Simulation summary

CoAg4Cu3 in P3m1
functional: MACE-MPA-0 (machine-learned potential)
lowest optical phonon at the zone centre (negative if imaginary): 29.18 cm⁻¹

Y3Sc3C2 in C2/m, C2/m order with 61% unlike pairs
functional: DFT-PBEsol
volume: 21.7 Å³/atom

In4NP2As in Pm
functional: DFT (r2SCAN)
shear modulus (Hill average): 34.17 GPa
Young's modulus (Hill average): 88.86 GPa
Poisson's ratio (Hill average): 0.300
Vickers hardness (empirical estimate): 5.159 GPa
longitudinal speed of sound in a polycrystal: 4.707 km/s
transverse speed of sound in a polycrystal: 2.514 km/s

trigonal Pd₂AuCuSn₄ in P312, #149
functional: hybrid DFT (HSE06)
remark: doubtful: it includes the strain energy of another functional's geometry
energy relative to the P-3m1 order: 9.365 meV/atom